Computed values

Cu3Au-type Zn₃Ti, (111) slab, 8.9 Å thick film by PBE (remark: doubtful: it includes the strain energy of another functional's geometry) -> surface energy σ 1.35 J/m^2
monoclinic Ni₂Pt₂MoTi [Cm], (010) slab, 5.5 Å thick film by r2SCAN (remark: doubtful: it includes the strain energy of another functional's geometry) -> surface energy σ 2.32 J/m^2